Simulation summary

RuO2 in P42/mnm by DFT (PBEsol) -> density of states within about 0.2 eV of the Fermi level 0.573 states/eV per atom, energy relative to the Pa-3 structure -44.48 meV/atom
GaVS4 in #63, +1.6% biaxial strain in the (001) plane by DFT (PBEsol) -> longest distance from V to its first shell of neighbours 2.241 Å, strain normal to the (001) plane -0.674 %
TiNb2Si6 in #21 by DFT (PBE) -> formation energy -0.6 eV/atom
Sr2ZrRuO6 in #12 by MACE-MPA-0 (machine-learned potential) -> lowest optical phonon at the zone centre (negative if imaginary) 60.42 cm⁻¹
MnP-type IrSi in #62, +2.25% shear strain between [100] and [010] by MACE-MPA-0 (machine-learned potential) (remark: without LO-TO splitting) -> highest zone-center phonon 443 cm-1
ordered Mg0.5Zn0.5O in #26, +3% uniaxial strain along [100] by rigid-ion Morse (force field) -> energy relative to the unstrained cell 2.674 meV/atom, uniaxial stress, positive in tension 2.333 GPa
CdHgSeTe in #160, +1% biaxial strain in the (0001) plane by DFT (PBE) -> strain normal to the (0001) plane -0.776 %
α-quartz SiO2, -0.8% biaxial strain in the (0001) plane by non-SCC DFTB (tight binding) -> energy relative to the unstrained cell 0.381 meV/atom, mean in-plane stress, positive in tension -0.628 GPa
Mg2Sn2STe3 in #47, +4.5% biaxial strain in the (001) plane by DFT (PBEsol) -> lattice constant a 4.375 Å, lattice constant b 6.353 Å, lattice constant c 8.164 Å, density 5.129 g/cm³, mean distance to the nearest neighbour 2.955 Å, shortest distance from S to its first shell of neighbours 2.865 Å
Nb6SiC2N3 in #38, +0.8% uniaxial strain along [001] by r2SCAN meta-GGA -> lattice constant a 5.973 Å, lattice constant b 2.977 Å, lattice constant c 16.42 Å, density 7.413 g/cm³, mean distance to the nearest neighbour 2.263 Å, shortest distance from C to its first shell of neighbours 2.224 Å
Hf6CN3 in Pm by PET-OMAD-S (machine-learned potential) (remark: without LO-TO splitting) -> highest zone-center phonon 615 cm-1
ordered Ge0.5Si0.5O2 in #8 by DFT (PBE) -> shortest distance from Si to its first shell of neighbours 1.633 Å, longest distance from Si to its first shell of neighbours 1.652 Å